* niobium diarsenide (I4/mmm): LDA density of states within about 0.2 eV of the Fermi level 0.461 states/eV per atom